DFT results

tetragonal HfCo2Au (P4/mmm) was studied in HSE06 (remark: doubtful), where its volume equals 15.0 Å³ per atom. As measured, ZrO2 (phase not stated) has a density of 5.7 g/cm³ (298 K). ZrO2 (C2/m) was studied in r2SCAN, where its lattice constant a equals 6.146 Å, its lattice constant b equals 8.927 Å, its lattice constant c equals 5.739 Å, its density equals 4.577 g/cm³, its mean distance to the nearest neighbour equals 2.062 Å and its β of the conventional cell equals 121.6 °. Within HSE12+SOC, orthorhombic SrMgAuSi2 (F222) is found to have a theoretical band gap of 0.00 eV. triclinic AgTlSnCl3F3 (P1) was studied in HSE06, where its theoretical band gap equals 4.19 eV. Ti4PdAg3 (P4/mmm) was studied in PBEsol, where its resistivity at 300 K equals 30.0 μΩ cm. Within PET-OMAD-S+D3(BJ) (machine-learned potential), tetragonal Al5As2Sb3 (I-4m2) (under biaxial strain of -1% in the (001) plane) is found to have an energy relative to the unstrained cell of 1.353 meV/atom and a mean in-plane stress, positive in tension of -0.847 GPa. orthorhombic Ti4C3O (Cmmm) was studied in HSE06, where its volume equals 9.9 Å³ per atom. Within HSE06, monoclinic Au2CdGeS3Se (Cm) is found to have a density of 6.476 g/cm³, a mean distance to the nearest neighbour of 2.324 Å, a lattice constant a of 8.220 Å, a lattice constant b of 7.952 Å, a lattice constant c of 7.126 Å and a β of the conventional cell of 123.9 °. orthorhombic Na2Pd3Se4 (Fmmm) was studied in r2SCAN, where its formation energy equals -0.66 eV per atom. Mg5CdTe2SSe3 (Pmm2) was studied in revTPSS (remark: doubtful: it includes the strain energy of another functional's geometry), where its formation energy equals -1.07 eV per atom. hexagonal CaTe (P6_3/mmc) (under 1.5 GPa pressure, NiAs-type starting geometry) was studied in r2SCAN (remark: without LO-TO splitting), where its highest zone-center phonon frequency equals 261 cm⁻¹. ZrIrZnIn (F-43m) (+1% uniaxial strain along [110]) was studied in r2SCAN, where its density of states within about 0.2 eV of the Fermi level equals 0.178 states/eV per atom, its mean Fermi velocity equals 2.660 10⁵ m/s, its energy relative to the unstrained cell equals 0.205 meV/atom and its uniaxial stress, positive in tension equals 0.476 GPa.